DFT results

Crystal & Symmetry & System & Method & r.m.s. atomic displacement √⟨u²⟩ relative to the lattice sites [angstrom] & ε_max, largest principal strain against the volume-matched perfect crystal, in any cell, ±2 pp [%] \\
\hline
aluminum (Al) & Fm-3m & randomly placed Ru atoms on Al sites, 2.9 per 100 lattice sites & PBEsol & 0.07 & 0.5 \\